DFT results

CsSm2CuSe4 [Cmcm] was studied in r²SCAN and r²SCAN+rVV10, where its static k value equals 14.5.
6H-perovskite Ba3DyRu2O9 was studied in r²SCAN and HSE06, where its static k value equals 24.3.
Within r²SCAN and HSE06, K4IrO4 [C2/m] is found to have a static k value of 7.2.
Within r2SCAN, LaP7 [P21/c] is found to have a static k value of 15.4.
Within r2SCAN, Na3As [P63/mmc] is found to have a static k value of 13.0.
AgCuF4 [P21/c] was studied in PBEsol+U, where its static k value equals 7.0.
Within r2SCAN, Na3SbS3 [P213] is found to have a static k value of 11.7.
Within r2SCAN, Na2PbP2O7 [P-1] is found to have a static k value of 11.0.
CuSeO3·2H2O [P212121] was studied in r²SCAN and HSE06, where its static k value equals 5.3.
Within r2SCAN, LaPS [Pnma] is found to have a static k value of 16.8.
KPuO2(CO3) [P63/mmc] was studied in r²SCAN and HSE06, where its static k value equals 6.2.
Bi2MgTiO6 [P1] was studied in r2SCAN, where its static k value equals 36.2.
AgCdInS3 [Cm] was studied in r²SCAN and r²SCAN+rVV10, where its static k value equals 9.6.
Within r2SCAN, SrTa4O11 [P6322] is found to have a static k value of 39.9.
Sr4Cu2O7 [P21/c] was studied in r2SCAN, where its static k value equals 14.6.
La2HfO5 [Pnma] was studied in r2SCAN, where its static k value equals 14.9.
DyCuS2 [Pnma] was studied in r2SCAN, where its static k value equals 14.8.
CaNi3(CO3)4 [R32] was studied in r²SCAN+U and HSE06, where its static k value equals 8.8.
Within r²SCAN+U and PBEsol+U, K2UBr5 [Pnma] is found to have a static k value of 7.6.
Within r²SCAN and r²SCAN+rVV10, Sr2MgBiSb [Cmc21] is found to have a static k value of 15.4.
Ca4As2S [I-42d] was studied in r2SCAN, where its static k value equals 19.4.
Sr3Fe2O5Cl2 [I4/mmm] was studied in r²SCAN+U and HSE06, where its static k value equals 18.3.
SrSeO3 [P21/m] was studied in r2SCAN, where its static k value equals 11.6.
Within r²SCAN and r²SCAN+rVV10, portlandite Ca(OH)2 is found to have a static k value of 9.2.